Simulation summary

Crystal	Space group	Method	Remark	Average DOS within approximately ±0.4 eV of the Fermi level [states/eV per atom]	Spin polarization P close to the Fermi level [%]	VRH shear modulus G [GPa]	Young's modulus (Voigt–Reuss–Hill average) [GPa]	C11 [GPa]	C12 [GPa]
Sr3Co2O6	I4/mmm	DFT (PBEsol)	-	0.621	-47.11	69.01	174.9	219.9	98.74
Zr2CrFe3	R-3m	DFT (PBEsol)	not the ground state	1.181	-15.12	62.47	169.1	314.4	144.0